Task: estimate the WC result for orthorhombic AuPd2 (space group Cmcm).
Answer: density of states within about 0.2 eV of the Fermi level 1.243 states/eV per atom

Task: estimate the WC result for a (100)-cut slab of SbSn (approximately 15 Å thick, with Pb on the outermost Sn sites).
Answer: density of states within about 0.2 eV of the Fermi level 0.440 states/eV per atom

Q: What does DFT (LDA) give for tetragonal Al4CuRh(100) (space group I422) (thickness t = 12.0 Å)?
A: The density of states within about 0.2 eV of the Fermi level is 0.447 states/eV per atom.

Task: estimate the DFT-PBEsol result for monoclinic ordered HfSi0.5Sn0.5(010) (space group P21/m) (thickness t = 7.8 Å).
Answer: density of states within about 0.2 eV of the Fermi level 0.536 states/eV per atom

Task: estimate the DFT-PBE result for orthorhombic B4RuZn(110) (space group Pmm2) (thickness t = 9.8 Å).
Answer: density of states within about 0.2 eV of the Fermi level 0.253 states/eV per atom

Task: estimate the PBEsol+D3 result for a sheet of In2AsBi (space group P4mm) (1 layer).
Answer: density of states within about 0.2 eV of the Fermi level 0.280 states/eV per atom

Q: What does DFT-PBEsol give for tetragonal CNTiV(110) (space group P4/mmm) (thickness t = 6.2 Å)?
A: The density of states within about 0.2 eV of the Fermi level is 0.642 states/eV per atom.

Task: estimate the DFT (LDA) result for delta1-MoN(11-20) (thickness t = 10.0 Å).
Answer: density of states within about 0.2 eV of the Fermi level 0.560 states/eV per atom

Task: estimate the MS2 result for tetragonal C3NbTaW(110) (space group I4mm) (thickness t = 4.4 Å).
Answer: density of states within about 0.2 eV of the Fermi level 0.416 states/eV per atom

Task: estimate the DFT-PBE result for cubic Au3Cu (space group Pm-3m).
Answer: density of states within about 0.2 eV of the Fermi level 0.307 states/eV per atom

Task: estimate the DFT (LDA) result for monoclinic LiSn (space group P2/m).
Answer: density of states within about 0.2 eV of the Fermi level 0.290 states/eV per atom

Q: What does DFT-PBE give for tetragonal GaNiRuTi (space group P4mm)?
A: The density of states within about 0.2 eV of the Fermi level is 0.389 states/eV per atom.